| formula | symmetry | system | method | remark | nearest-neighbour Na–Se distance, charge state +3 [Å] | off-center distance of the Na dopant, charge state +3 [Å] | nearest-neighbour Na–Se distance, charge state +1 [Å] | off-center distance of the Na dopant, charge state +1 [Å] | nearest-neighbour Na–Se distance, charge state -1 [Å] | off-center distance of the Na dopant, charge state -1 [Å] |
|---|---|---|---|---|---|---|---|---|---|---|
| cristobalite-like germanium diselenide | I-42d | sodium at the germanium position | r2SCAN+rVV10 | this charge state isn't settled | 2.87 | 1.79 | 2.72 | 1.94 | 2.70 | 1.95 |